Computed values

SnSe$_{2}$(0001) (P$\bar{3}$m1)/MoS$_{2}$(0001) (R3m); r²SCAN+rVV10; W$_{sep}$ 0.285 J/m2; minimum atom–atom distance between film and substrate 3.46 Å; dipole-induced potential shift at the interface -0.0843 eV
P42/mnm MgF2(101) on R3m InGaZnO4(11-20); r²SCAN+rVV10; W$_{sep}$ 0.580 J/m2; minimum atom–atom distance between film and substrate 2.04 Å; dipole-induced potential shift at the interface 0.217 eV
CuBr(110) (F$\bar{4}$3m)/Ga$_{2}$AsP(100) (P$\bar{4}$m2) [zincblende (110)]; r²SCAN+rVV10; W$_{sep}$ 1.14 J/m2; minimum atom–atom distance between film and substrate 2.17 Å; dipole-induced potential shift at the interface -0.0243 eV
P63/mmc Ti2InN(0001) on Fm-3m Rb2Te(111); r²SCAN+rVV10 (remark: this method failed a lab check: work of separation); W$_{sep}$ 1.11 J/m2
Ni$_{3}$Se$_{2}$(10$\bar{1}$1) (R32)/InN(11$\bar{2}$0) (P6$_{3}$mc); r²SCAN+rVV10 (remark: this method failed a lab check: work of separation); W$_{sep}$ 1.63 J/m2
Mo(110)–N-terminated Ta$_{2}$N($\bar{1}$2$\bar{1}$1) interface; r²SCAN+rVV10; W$_{sep}$ 4.27 J/m2; adhesion work (no more than twice the surface energy of the metal) 4.27 J/m2; contact angle (CA) 74.5 degrees; equilibrium interfacial distance d$_{0}$ 1.48 Å
P-3m1 MgI2(0001) on R-3m RbNdS2(0001); r²SCAN+rVV10; W$_{sep}$ 0.148 J/m2; minimum atom–atom distance between film and substrate 3.90 Å; dipole-induced potential shift at the interface 0.464 eV
PtSi(101) (Pnma)/CuAl$_{2}$(110) (I4/mcm); r²SCAN+rVV10; W$_{sep}$ 2.66 J/m2; minimum atom–atom distance between film and substrate 2.45 Å; contact potential difference V$_{CPD}$ 0.550 eV
PrB$_{6}$(111) (Pm$\bar{3}$m)/MgBr$_{2}$(0001) (P$\bar{3}$m1); r²SCAN+rVV10 (remark: this method failed a lab check: work of separation); W$_{sep}$ 0.254 J/m2
P42/mnm MgF2(100) on P212121 BeO2H2(001); r²SCAN+rVV10; W$_{sep}$ 1.02 J/m2; minimum atom–atom distance between film and substrate 1.66 Å; dipole-induced potential shift at the interface 1.10 eV
TaS$_{2}$(0001) (P6$_{3}$/mmc)/MnPt(001) (P4/mmm); r²SCAN+rVV10; W$_{sep}$ 2.39 J/m2; minimum atom–atom distance between film and substrate 2.31 Å; contact potential difference V$_{CPD}$ 1.64 eV
ZrTe$_{3}$(001) (P2$_{1}$/m)/GaAs(110) (F$\bar{4}$3m); r²SCAN+rVV10 (remark: this method failed a lab check: work of separation); W$_{sep}$ 0.407 J/m2
R-3m RbTmS2(0001) on P-3m1 MgAl2C2(0001); r²SCAN+rVV10; W$_{sep}$ 0.128 J/m2; minimum atom–atom distance between film and substrate 4.43 Å; dipole-induced potential shift at the interface -0.513 eV
P42/nmc ZrO2(100) on I41/a CaWO4(001), fit 2; r²SCAN+rVV10; W$_{sep}$ 0.790 J/m2; minimum atom–atom distance between film and substrate 2.27 Å; dipole-induced potential shift at the interface -0.205 eV
Sc$_{2}$O$_{2}$S(0001) (P6$_{3}$/mmc)/Y$_{2}$SiO$_{5}$(10$\bar{1}$) (C2/c); r²SCAN+rVV10; W$_{sep}$ 1.24 J/m2; minimum atom–atom distance between film and substrate 1.89 Å; dipole-induced potential shift at the interface -0.00459 eV
YSb(100) (Fm$\bar{3}$m)/Ge(110) (Fd$\bar{3}$m), coincidence cell 2; r²SCAN+rVV10 (remark: this method failed a lab check: work of separation); W$_{sep}$ 1.04 J/m2
Fm-3m Na2S(110) on F-43m GaN(110); r²SCAN+rVV10; W$_{sep}$ 1.40 J/m2; minimum atom–atom distance between film and substrate 2.30 Å; dipole-induced potential shift at the interface -1.84 eV
Cr$_{5}$B$_{3}$(001) (I4/mcm)/Cu(100) (Fm$\bar{3}$m); r²SCAN+rVV10; W$_{sep}$ 4.07 J/m2; minimum atom–atom distance between film and substrate 1.91 Å; contact potential difference V$_{CPD}$ 0.909 eV
CaF$_{2}$(111) (Fm$\bar{3}$m)/Sc$_{2}$Si$_{2}$O$_{7}$(110) (C2/m); r²SCAN+rVV10; W$_{sep}$ 1.07 J/m2; minimum atom–atom distance between film and substrate 2.06 Å; dipole-induced potential shift at the interface -0.768 eV
Cs$_{2}$TeCl$_{6}$(100) (Fm$\bar{3}$m)/SrMoO$_{4}$(001) (I4$_{1}$/a); r²SCAN+rVV10; W$_{sep}$ 0.235 J/m2; minimum atom–atom distance between film and substrate 3.04 Å; dipole-induced potential shift at the interface -0.949 eV
Zr(0001) (P6$_{3}$/mmc)/AlN(11$\bar{2}$0) (P6$_{3}$mc), coincidence cell 2; r²SCAN+rVV10 (remark: this method failed a lab check: work of separation); W$_{sep}$ 2.69 J/m2
CdSe(100) (F$\bar{4}$3m)/SnSe(010) (Cmcm); r²SCAN+rVV10; W$_{sep}$ 0.469 J/m2; minimum atom–atom distance between film and substrate 2.86 Å; dipole-induced potential shift at the interface 0.467 eV
Al(111) (Fm$\bar{3}$m)/SrSb$_{2}$O$_{6}$(10$\bar{1}$1) (P$\bar{3}$1m); r²SCAN+rVV10 (remark: this method failed a lab check: work of separation); W$_{sep}$ 1.95 J/m2
ScPd$_{3}$(100) (Pm$\bar{3}$m)/CaS(100) (Fm$\bar{3}$m); r²SCAN+rVV10 (remark: this method failed a lab check: work of separation); W$_{sep}$ 1.46 J/m2
Ar(111) (Fm$\bar{3}$m)/PbTi$_{3}$O$_{7}$(001) (P2$_{1}$/m); r²SCAN+rVV10; W$_{sep}$ 0.169 J/m2; minimum atom–atom distance between film and substrate 3.27 Å; dipole-induced potential shift at the interface -0.324 eV
Cr$_{2}$AlC(0001) (P6$_{3}$/mmc)/InSe(0001) (P6$_{3}$/mmc); r²SCAN+rVV10 (remark: this method failed a lab check: work of separation); W$_{sep}$ 1.73 J/m2
Fm-3m ScS(100) on C2/c Pd5B2(11-1); r²SCAN+rVV10; W$_{sep}$ 2.08 J/m2; minimum atom–atom distance between film and substrate 2.38 Å; contact potential difference V$_{CPD}$ -2.06 eV
Tl$_{2}$O(0001) (R$\bar{3}$m)/BaMg$_{2}$As$_{2}$(0001) (P$\bar{3}$m1); r²SCAN+rVV10; W$_{sep}$ 0.435 J/m2; minimum atom–atom distance between film and substrate 3.05 Å; dipole-induced potential shift at the interface 0.103 eV
P4/mmm BaNb4O6(001) on Pnma SrHfO3(010); r²SCAN+rVV10 (remark: this method failed a lab check: work of separation); W$_{sep}$ 2.81 J/m2
Fm-3m RbI(100) on Pcca BiGaO3(001); r²SCAN+rVV10; W$_{sep}$ 0.474 J/m2; minimum atom–atom distance between film and substrate 2.68 Å; dipole-induced potential shift at the interface -1.00 eV
Fm-3m Au(100) on Pm-3m KZnF3(100); r²SCAN+rVV10 (remark: this method failed a lab check: work of separation); W$_{sep}$ 0.723 J/m2
ZnTe(100) (F$\bar{4}$3m)/SrBr$_{2}$(001) (P4/n); r²SCAN+rVV10; W$_{sep}$ 0.283 J/m2; minimum atom–atom distance between film and substrate 2.41 Å; dipole-induced potential shift at the interface 0.486 eV